Simulation summary

## hexagonal MoSe2(0001) grown on hexagonal WSe2(0001)
r²SCAN+rVV10 results
ideal work of separation: 0.384 J m-2
closest atomic contact across the interface: 3.70 angstrom
interfacial dipole shift: 0.0948 eV

## tetragonal SrAu2O4(112)/hexagonal BN(0001), coincidence cell 2
r²SCAN+rVV10 with HSE06 band edges results
valence band offset ΔEv (positive if lower in BN): -0.604 eV
conduction band offset ΔEc (positive if lower in BN): -2.99 eV

## monolayer ScOBr stacked on monolayer GeI2
HSE06 with r²SCAN's spin-orbit shift results
calculated Eg(GeI2): 2.66 eV
calculated Eg(ScOBr): 4.83 eV

## interface of SrZrxTi1−xO3 (x = 0.5) with KNbO3, coherently strained to (001)-oriented SrHf0.5Sn0.5O3
a dielectric-dependent hybrid with spin–orbit coupling results
remark: this method failed a lab check: barrier for electrons
conduction band offset ΔEc (positive if lower in SrZr0.5Ti0.5O3): -1.25 eV

## Pm-3m LaSn3(100) on P63mc AlN(10-10)
r²SCAN+rVV10 with HSE06 band edges results
remark: this method failed a lab check: a barrier's change between two metals on one substrate
electron Schottky barrier: 2.64 eV
hole Schottky barrier: 3.00 eV

## Al0.1875Ga0.8125N/Al0.5625Ga0.4375N on Al0.1875Ga0.8125N(0001)
HSE06 with spin–orbit coupling results
conduction band offset ΔEc (positive if lower in Al0.1875Ga0.8125N): 0.450 eV
calculated Eg(Al0.1875Ga0.8125N): 3.60 eV
calculated Eg(Al0.5625Ga0.4375N): 4.30 eV

## P6222 NbSi2(0001) on Fm-3m Rb2SnCl6(111)
r²SCAN+rVV10 with HSE06 band edges results
remark: this method failed a lab check: a barrier's change between two metals on one substrate
electron Schottky barrier: 0.235 eV
hole Schottky barrier: 3.54 eV

## tetragonal Tb2O2Te(101) grown on cubic Si(111)
r²SCAN+rVV10 results
closest atomic contact across the interface: 1.72 angstrom